Simulation summary

r2SCAN shifted to the HSE06 gap run on CaMoO4 (space group I41/amd) finished: onset of direct absorption at 1 per μm = 5.44 eV, theoretical onset above band gap = 0.16 eV, onset of direct absorption at 10 per μm = 5.85 eV, direct absorption at 589 nm = 0.00 per μm, efficiency of an ideal solar cell 0.5 μm thick by direct absorption = 0.0 %
r2SCAN+rVV10 shifted to the HSE06 gap run on FrRb₂At₃ (space group P3̄m1) finished: onset of direct absorption at 1 per μm = 3.88 eV, theoretical onset above band gap = 0.03 eV, onset of direct absorption at 10 per μm = 4.80 eV, direct absorption at 589 nm = 0.00 per μm, efficiency of an ideal solar cell 0.5 μm thick by direct absorption = 0.1 %
r2SCAN+U shifted to the HSE06 gap run on NaYbMnO₃ (space group Cmcm) finished: onset of direct absorption at 1 per μm = 2.78 eV, theoretical onset above band gap = 0.18 eV, onset of direct absorption at 10 per μm = 2.84 eV, direct absorption at 589 nm = 0.00 per μm, efficiency of an ideal solar cell 0.5 μm thick by direct absorption = 6.3 %
r2SCAN+rVV10 shifted to the HSE06 gap run on C₁₅H₁₂AgF₃N₄O₃S (space group P1̄) finished: onset of direct absorption at 1 per μm = 4.01 eV, theoretical onset above band gap = 0.04 eV, onset of direct absorption at 10 per μm = 4.04 eV, direct absorption at 589 nm = 0.00 per μm, efficiency of an ideal solar cell 0.5 μm thick by direct absorption = 0.0 %